a-InGaZnO4, O atom (bonded to 2 Ga and 1 Zn; 3.10 Å from the defect) at interstitial H (charge -1; as a hydroxyl; nearest metals Ga at 2.4 Å, Zn at 2.7 Å, In at 2.7 Å, Ga at 2.9 Å and Ga at 3.0 Å) | r²SCAN (remark: such values missed their lab check; a learned potential made the glass; metals trap two of the electrons, and in HSE06 such forms are almost never as stable as charge +1; includes a lasting rearrangement of the glass) | oxygen-17 quadrupolar coupling C_Q 5.95 MHz | EFG asymmetry parameter η 0.47
dissociation of adsorbed Ta(NH3)I4 to adsorbed TaI4 and NH3 on N-terminated ε-TaN(10-11) | r²SCAN+rVV10//rev-vdW-DF2 (remark: this method puts whole depositions too far uphill) | energy of reaction with all species adsorbed separately -0.57 eV
gas-phase dissociation MoCp(CO)3⁺ → MoCp(CO)2 + CO⁺ | ωB97M-V//ωB97X-D3(BJ) (remark: not checked against measurements) | D(0 K) 9.01 eV
Al(CH3)2F adsorbate on the Al/Co-terminated CoAl(110) facet | rev-vdW-DF2 (remark: some starts fell apart, so it may be short-lived) | shortest Al-Co distance (adsorbate Al, surface Co) 2.54 Å | shortest Al-Al bond length at the adsorbate/surface interface 2.93 Å | shortest F-Al distance (adsorbate F, surface Al) 1.86 Å | Al–C bond length in the adsorbate 1.98 Å | Al–F bond length in the adsorbate 1.87 Å